DFT results

## tantalum(IV) sulfide (P3m1)
r²SCAN+rVV10 results
magnetic moment per atom: 0.0 μ_B/atom

## TlBiO$_2$ (P4mm)
HSE06 results
magnetic moment per atom: 0.0 μ_B/atom

## Na$_2$Au (Pnma)
r2SCAN results
magnetic moment per atom: 0.0 μ_B/atom

## Ba$_3$ZrO$_5$ (Pmm2)
r2SCAN results
magnetic moment per atom: 0.0 μ_B/atom

## Sr$_3$GeN (Pnma)
r2SCAN results
magnetic moment per atom: 0.0 μ_B/atom

## Ra$_2$NiCl$_6$ (Fm$\bar{3}$m)
r²SCAN+rVV10 results
magnetic moment per atom: 0.0 μ_B/atom

## HfRu2Si2 (I4/mmm)
r2SCAN results
magnetic moment per atom: 0.0 μ_B/atom

## ordered CuTe$_{0.5}$Se$_{0.5}$ (P$\bar{4}$m2)
r2SCAN results
magnetic moment per atom: 0.0 μ_B/atom